Hf2RuOs [Fm-3m], (111) surface by r2SCAN+rVV10 -> surface energy σ 3.3 J/m²
orthorhombic Ni5Cu7(041) [Cmmm] by r2SCAN meta-GGA -> surface energy σ 2.0 J/m²
orthorhombic SrPdCu(210) [Pnma] by r2SCAN meta-GGA (remark: perhaps lowered by a distortion) -> surface energy σ 0.8 J/m²
Zn32O16TeSe15 [I-4], (110) surface by r2SCAN meta-GGA -> surface energy σ 0.6 J/m²
orthorhombic Hf2TiO6(311) [Pbcn] by r2SCAN meta-GGA -> surface energy σ 1.3 J/m²
Ca3ZnAl4O10 [Pca21], (001) surface by r2SCAN meta-GGA -> surface energy σ 1.4 J/m²
tetragonal Sr8Al11SbO24Se2(111) [P-4] by r2SCAN meta-GGA (remark: may be polar) -> surface energy σ 1.1 J/m²
monoclinic Hf5Zr2N2(10-1) [C2/m] by r2SCAN meta-GGA -> surface energy σ 1.9 J/m²
orthorhombic PbTi2SnO6(113) [Amm2] by r2SCAN meta-GGA -> surface energy σ 0.8 J/m²
Pd7Ag2 [P-31m], (2-1-11) surface by RPBE -> surface energy σ 1.0 J/m²
monoclinic KNa3Al4Te6(001) [C2/m] by r2SCAN+rVV10 -> surface energy σ 0.4 J/m²
orthorhombic Zr3FeN(001) [Cmcm] by r2SCAN meta-GGA -> surface energy σ 2.0 J/m²
orthorhombic Er5Sc2Pd2Sn2(112) [Imm2] by r2SCAN meta-GGA -> surface energy σ 1.1 J/m²
orthorhombic CuMnVO4(010) [Cmcm] by r2SCAN+U+rVV10 -> surface energy σ 0.7 J/m²
orthorhombic Zr5Ge2Bi2(100) [Cmce] by r2SCAN meta-GGA -> surface energy σ 0.7 J/m²
trigonal Ag18NiN6Se5O18(0001) [P3], NSP calculation by r2SCAN meta-GGA -> surface energy σ 0.5 J/m²